Q: What does rSCAN give for CoNiSbI (#156)?
A: The net magnetic moment μ is 0.57 μB per atom.